ZrTa3Al2C2 [P3m1], neutral Zr vacancy, 32-atom cell
functional: HSE
density of states within about 0.4 eV of the Fermi level: 0.247 states/eV per atom